Computed values

* gaseous Al(OMe)3⁺, doublet, rearranged, cation of: trimethoxoaluminium: ωB97X-D3(BJ) shortest Al-O distance 1.627 Å
* gas-phase reaction Ta(NEt)(OH)3 → Ta(NEt)(OH)2 + OH: r2SCAN-D4//PBE0-D3(BJ) (remark: not checked against measurements) bond dissociation enthalpy at 298 K 515.1 kJ/mol
* amorphous 3:1:2 indium-gallium-zinc oxide, In atom (with a share of the trapped electrons; neighbours O at 2.05, 2.14, 2.15 and 2.37 Å; nearest metal In at 2.82 Å; 5.1 Å from the defect) at interstitial H (charge -1; as a hydroxyl; nearest metals Zn at 2.3 Å, In at 2.4 Å, In at 2.7 Å, In at 2.8 Å and In at 3.0 Å): LAK on r2SCAN geometries (remark: such values missed their lab check, which had only other elements; a learned potential made the glass; metals trap two of the electrons, and in HSE06 such forms are almost never as stable as charge +1; includes a lasting rearrangement of the glass) quadrupole coupling C_Q of ¹¹⁵In -357 MHz, field-gradient asymmetry η 0.20
* InGaZnO$_{4}$:Hf (R3m, 25% substitution on the In site, [Hf] = 3.1×10²¹ cm⁻³), Ga and Zn on separate crystal planes, periodically arranged neutral dopants, cell fixed to the undoped r2SCAN one, spin-orbit interaction omitted: HSE06 on r2SCAN geometries (remark: this method missed its lab check) Fermi level above the valence band edge 4.791 eV, rise of the absorption edge 1.802 eV, optical effective mass of the electrons 0.651 m_e, unscreened plasma energy 2.55 eV
* zinc-blende GaAs (F-43m), O on As's site, charge 0, spin 1/2, about C3v symmetry, nucleus: As with 4 Ga at 2.45 to 2.51 Å, 4.57 Å from the atom with the most spin, mean of 6 alike: PBEsol on HSE06 geometries (remark: this charge is never the stable one; the isotropic part lacks core polarization; in a test radical the isotropic part was over 25% off the all-electron value) isotropic ⁷⁵As hyperfine coupling a 5.67 MHz, axial ⁷⁵As hyperfine coupling b (A∥ = a + 2b) 2.48 MHz
* surface reaction CCCCC_ads → CCCC_ads + C$_{ads}$ at the Al-terminated (110) surface of Al$_{3}$Ta: optB88-vdW//rev-vdW-DF2 (remark: the same calculation in rev-vdW-DF2 missed its lab check) activation barrier from the adsorbed reactant 1.23 eV
* the reaction MoF4* → MoF3* + F* on Mo(321): rev-vdW-DF2 (remark: this method missed its lab check) activation barrier from the adsorbed reactant 0.13 eV
* a-Si$_{3}$N$_{4}$ with 4.3 NH$_{2}$/nm² and 4.3 NH/nm², reaction [C5H9O2]* + MoCl5 → Cl* + [C5H9O2]MoCl4 at a full inhibitor layer of pivalic acid (bound by tBuCOOH + NH2* → C5H9O2* + NH3; 3.4 per nm²), 1.16 nm² of surface per supercell: HSE06-D3(BJ)//r2SCAN+rVV10 (remark: not checked against measurements; from a constrained structure, not a true saddle; its edge-sharing tetrahedra may be unusually reactive; one patch of a glass that a learned potential made; the slab has a lower form) transition-state energy (relative to the separated reactants) 5.10 eV
* amorphous 2:2:1 indium-gallium-zinc oxide, Ga atom (bonded to 4 O; 3.86 Å from the defect) at interstitial H (charge -1; as a hydroxyl; nearest metals Ga at 2.4 Å, In at 2.6 Å, In at 2.7 Å, In at 3.2 Å and In at 3.2 Å): DFT-r2SCAN (remark: such values missed their lab check; a learned potential made the glass; metals trap two of the electrons, and in HSE06 such forms are almost never as stable as charge +1; includes a lasting rearrangement of the glass) quadrupole coupling C_Q of ⁷¹Ga -15.7 MHz, field-gradient asymmetry η 0.54
* N_O + H near the interface of amorphous HfO$_{2}$ on amorphous InGa$_{3}$Zn$_{2}$O$_{8}$, 6.4 Å deep in a-InGa$_{3}$Zn$_{2}$O$_{8}$, measured from interface 1: DFT-HSE06 (remark: one site in one model; the passivant doesn't stay bonded at the defect; its depth differs with its charge) net spin moment (charge state +1) 1 μB, largest Hirshfeld spin of one atom, on N (charge state +1) 0.78 μB
* amorphous HfO$_{2}$ surface with an OH density of 6.7 nm⁻², reaction OH* + toluidine → C7H8N* + H2O (toluidine = p-toluidine), 1.19 nm² of surface per supercell: r2SCAN+rVV10 (remark: one patch of a glass that a learned potential made) H-O distance at the transition state (a bond that the reaction forms) 1.10 Å, Hf-N distance at the transition state (a bond that the reaction forms) 2.27 Å, N-H distance at the transition state (a bond that the reaction breaks) 1.46 Å, lower bound on the transition state's imaginary frequency 254 cm-1
* amorphous In-Ga-Zn oxide (In:Ga:Zn = 3:2:1), In atom (bonded to 5 O; 2.56 Å from the defect) at an O vacancy holding one H (charge +1; as H on metal; the missing O was bonded to 2 In and 2 Ga; nearest metals In at 2.0 Å, Ga at 2.3 Å, In at 2.3 Å, Ga at 2.4 Å and In at 2.9 Å): DFT-r2SCAN (remark: not checked against measurements; a learned potential made the glass; without the cell's charged background, about 0.2 eV higher per unit of positive charge; with the core hole its sign may differ) initial-state In 1s binding-energy shift (relative to its element's mean in the defect-free film) 0.28 eV, initial-state In 1s binding-energy shift (relative to the same atom without the defect) -0.02 eV
* Si$_{2}$Cl$_{6}$* on the Ni-terminated δ-Ni$_{2}$Si(100) surface (axes b < a < c): r2SCAN+rVV10//rev-vdW-DF2 (remark: the same calculation in rev-vdW-DF2 missed its lab check) adsorption energy (negative if bound) -1.34 eV, formation energy (against HCl(g), SiH4(g) and H2(g)) -6.26 eV
* gaseous SrCl⁻, singlet, anion of: strontium monochloride: ωB97X-D3(BJ) Sr-Cl distance 2.663 Å
* AlN (10$\bar{1}$0) face with all top aluminum sites singly occupied by NH$_{2}$ and all top nitrogen sites singly occupied by hydrogen, Cl atom (in CH3AlCl; bonded to Al; accepting 3 H bonds from N) of the adsorbed product of the step N-H* + AlMe2Cl → N-AlMeCl* + CH4, areal coverage of 1.08 per square nanometer: HSE06 ΔSCF on r2SCAN+rVV10 geometries (remark: its lab check passed, but had no case like this; the product may have lower forms) core-level Cl 2p3/2 binding energy (from the vacuum level of the adsorbate-free surface, calibrated to one measured line) 203.23 eV
* S-for-Al substitution at the Σ5 (310)[001] STGB of θ-CuAl$_{2}$, X_Al substitutional at the GB, distance to GB plane 2.5 Å, one X atom per 0.91 nm²: DFT-r2SCAN (remark: not checked against measurements; the solute relaxes over 1 Å off that site) segregation energy from a substitutional site in bulk CuAl2 (negative if bound) -0.19 eV
* glassy Ga$_{2}$O$_{3}$, O atom (neighbours Ga at 1.85 Å (which has 4 O), Ga at 1.94 Å (4 O), Ga at 1.99 Å (5 O)), sample 3, generated by quenching, no defect introduced, smeared by 1 eV, energy axis anchored to the peak position measured for ZnO: r2SCAN with a full core hole (remark: such values missed their lab check; a learned potential made the glass) onset of the O K-edge absorption (where the cross-section reaches 0.25 Mb) 532.96 eV, centroid of the O K-edge absorption (over 528 to 548 eV) 538.69 eV, peak energy of the O K-edge absorption (1st of 2 peaks) 534.9 eV, peak energy of the O K-edge absorption (2nd of 2 peaks) 537.5 eV
* the gas-phase reaction BiMe2(NiPr2) → BiMe2 + NiPr2: a collision-limit estimate on r2SCAN-D4//PBE0-D3(BJ) (remark: not checked against measurements) log10 of an upper bound on the high-pressure rate constant in s⁻¹ (200 °C) 3.3, log10 of an upper bound on the high-pressure rate constant in s⁻¹ (300 °C) 6.1, log10 of an upper bound on the high-pressure rate constant in s⁻¹ (400 °C) 8.1
* H-passivated Si(001)-2×1, band of the rock of SiH2 bonded to two Si (the higher in wavenumber of 2 such; one mode per cell) at the reacting site before the step H* + H* → H2(g) (with one atom from each of two neighbouring top atoms that aren't dimerised (SiH-H and SiH-H); each site atom also has an outer H), computational cell 2.4 nm² in area: r2SCAN+rVV10 (remark: less sure, as it couples to atoms that were held) harmonic wavenumber 428 cm-1, harmonic wavenumber with D in place of H 321 cm-1
* TiN(001)/m-ZrO$_{2}$(010)/TiN(001) (+5.5 O/nm²), O atom (bonded to 1 Ti at 1.78 Å and 1 Zr at 2.04 Å with an angle of 149°; 2.0 Å from the defect's centre; 2.0 Å into the monoclinic ZrO2(010) from the electrode's outer plane) at a Ti vacancy (in the electrode's outer plane) in a stack: DFT-r2SCAN (remark: one small model of the interface; includes a wider rearrangement of the stack; atoms move off their sites) Bader charge of O (ground state) -1.19 e, gain of electrons on the atom with a core hole (in the bands within about 1 eV of the Fermi level) 0.00
* one Sc atom on free-standing monolayer h-BN with a single N vacancy, where it lands from below: r2SCAN+rVV10 Bader charge of Sc 0.91 e, Hirshfeld moment of Sc 1.23 μB, net spin moment 2 μB, shortest Sc-B distance 2.30 Å
* B-Ta2O5 (C2/c), vanadium (V, which isn't a vacancy) on Ta's site: DFT-r2SCAN unpaired electrons (charge 0) 0.0, unpaired electrons (charge -1) 1, unpaired electrons (charge -2) 2, unpaired electrons (charge -3) 3, local moment on the V atom (charge -1, in its PAW sphere) 0.97 μB, local moment on the V atom (charge -2, in its PAW sphere) 1.73 μB
* amorphous 1:3:6 indium-gallium-zinc oxide, O atom (bonded to 1 In, 1 Ga and 2 Zn at 1.90 to 2.19 Å), quenched structure 1, no defects: DFT-r2SCAN (remark: such values missed their lab check; a learned potential made the glass) quadrupole coupling C_Q of ¹⁷O 1.59 MHz, field-gradient asymmetry η 0.83
* RhCl(PF3)2 adsorbed on Rh(111) precovered with 2.5 Cl per nm², 1.57 nm² cell: rev-vdW-DF2 (remark: this method missed its lab check on clean surfaces; it may split as it lands) adsorption energy (negative if bound) -3.31 eV, change in adsorption energy from the clean surface (positive if weaker) 0.01 eV